1. Ti(HF)(NH)F adsorbed on N/Ti-terminated TiN(100): rev-vdW-DF2 (remark: some starts fell apart, so it may be short-lived) nearest surface N distance from adsorbate Ti 1.91 Å, shortest bond from adsorbate Ti to surface Ti 2.83 Å, nearest surface Ti distance from adsorbate F 2.18 Å, nearest surface Ti distance from adsorbate N 2.05 Å, d_max(Ti-F) within the adsorbate 2.26 Å, adsorbate F–H bond length 0.98 Å
2. Ti(OiPr)4 adsorbed on bare cubic TaN(100), distorted, undissociated, 0.65 molecules/nm²: vdW-DF2 (remark: the thin slab distorts; the surface is metastable, as it has a lower form) minimum Ti-N distance between adsorbate Ti and surface N 2.04 Å
3. Ti(OiPr)4 adsorbed on bare AlN(10-10), undissociated, 0.59 molecules/nm²: r2SCAN+rVV10 minimum Ti-N distance between adsorbate Ti and surface N 1.96 Å, minimum O-Al distance between adsorbate O and surface Al 1.79 Å, maximum change in Ti–O bond length upon adsorption 0.302 Å, maximum change in C–O bond length upon adsorption 0.048 Å, maximum change in C–H bond length upon adsorption 0.015 Å